First-principles data

When Cu2HgSnSe4 [Amm2, No. 38] is calculated with r2SCAN, the density of states within about 0.4 eV of the Fermi level is 0.294 states/eV per atom and the energy relative to the I-42m order is 51.42 meV/atom.

We ran PBEsol on Pd4Co4Si3Ge [I4mm, No. 107] and found that its lowest optical phonon at the zone centre (negative if imaginary) is 71.15 cm⁻¹.

When rocksalt ZnO [Fm-3m, No. 225] (+1.5% uniaxial deformation along [001]) is calculated with r2SCAN, the energy relative to the unstrained cell is 0.916 meV/atom and the uniaxial stress, positive in tension is 1.990 GPa.

We ran SevenNet-0 (machine-learned potential) on BaMgAsH [P4/nmm] and found that its lowest optical phonon at the zone centre (negative if imaginary) is 62.35 cm⁻¹.

When Zr3GeO8 [I-42m, No. 121] (under 3 GPa pressure) is calculated with HSE06, the change in volume is -1.320 %.

We ran MACE-MPA-0 (machine-learned potential) on ZrCo2Sb2 [P-3m1, No. 164] and found that its shear modulus (Hill average) is 15.88 GPa, its Young's modulus (Hill average) is 45.47 GPa, its elastic constant C11 is 162.2 GPa, its elastic constant C12 is 89.59 GPa, its elastic constant C13 is 82.88 GPa and its elastic constant C33 is 161.6 GPa.

We ran r2SCAN-L on LiCu3ZrTe4 [P-43m, No. 215] (remark: doubtful: it includes the strain energy of another functional's geometry) and found that its energy of formation is -0.55 eV per atom.

We ran HSE06 on Mo3Pt2NiSi3 [P3m1, No. 156] and found that its density of states within about 0.2 eV of the Fermi level is 0.345 states/eV per atom, its shear modulus (Hill average) is 36.22 GPa, its Young's modulus (Hill average) is 102.4 GPa, its elastic constant C11 is 240.0 GPa, its elastic constant C12 is 199.9 GPa and its elastic constant C13 is 152.0 GPa.